hybrid DFT (HSE06) gives orthorhombic scandium(III) selenide (space group Pnma, No. 62) (+4.5% (001) biaxial strain, out-of-plane dimension fixed) a mean distance to the nearest neighbour of 2.779 Å, a shortest distance from Se to its first shell of neighbours of 2.761 Å and a longest distance from Se to its first shell of neighbours of 3.131 Å.

DFT (r2SCAN) predicts that Cu2CdSiSe4 (space group Pmn21) (+3% uniaxial strain along [010]) (remark: without LO-TO splitting) has a highest zone-center phonon of 407 cm⁻¹.